Simulation summary

With HSE06 on r2SCAN geometries, we obtain for heavily tantalum-doped β-Ga₂O₃ (C2/m) with dopants occupying 8.33% of the gallium sites (3.2×10²¹ atoms/cm³) (periodic array of neutral dopants, site beside 6 O, at the undoped r2SCAN lattice, no spin-orbit coupling) (remark: not checked against measurements; dopant states pin the Fermi level, so the carrier count is an estimate) a mean energy of the minority-spin Ta d level in the conduction band (above the valence band edge) of 7.08 eV, a bottom of the minority-spin Ta d level in the conduction band (above the valence band edge) of 6.56 eV, a top of the minority-spin Ta d level in the conduction band (above the valence band edge) of 7.46 eV, an occupancy f of the Ta-d level in the CB (minority spin) of 0.0 % and a share on Ta of the minority-spin Ta d level in the conduction band of 64 %.